First-principles data

* orthorhombic Ni1 Tc1 (Pmma): r²SCAN bulk elastic modulus 285 GPa